First-principles data

Within r2SCAN, a cobalt substitutional in elemental silicon (most stable configuration of each charge state) (remark: one charge would lose its carrier to a band) is found to have a transition level ε(-/2-) measured from the VBM of 0.86 eV, a d(ET − EV)/dp, -1/-2 level of 9 meV/GPa and a linear pressure coefficient of E_CBM − ε(-1/-2) of -26 meV/GPa. Measurements on Si (Fd-3m) find a defect level below the conduction band of 0.53 eV (for Co, acceptor, Co2- level).